First-principles data

Task: estimate the PBEsol result for Cd3Zn3C2S2 in Cmm2 (remark: doubtful: it includes the strain energy of another functional's geometry).
Answer: formation energy 0.35 eV atom⁻¹